With DFT (PBE), we obtain for CoSnO3 (R32) (remark: doubtful) a mean density of states in a window of roughly ±0.4 eV centred on E_F of 0.454 states/eV per atom and a spin polarization around the Fermi energy of -93.86 %. Calculations on Li2MnCoAs2 (No. 115) with RPBE (remark: doubtful) yield a mean density of states in a window of roughly ±0.4 eV centred on E_F of 0.525 states/eV per atom, a spin polarization around the Fermi energy of 8.19 % and a largest on-site spin moment of 2.576 Bohr magnetons. Calculations on a neutral lead-on-silicon antisite defect (site 4 of 4) in PbSi4Ge5 (No. 8) (30-atom supercell) with DFT (PBEsol) yield a mean density of states in a window of roughly ±0.4 eV centred on E_F of 0.135 states/eV per atom. Calculations on a neutral Be vacancy (10-fold site) in Be12Ti (C2/m) (26-atom cell) with DFT (PBE) yield a mean density of states in a window of roughly ±0.4 eV centred on E_F of 0.224 states/eV per atom.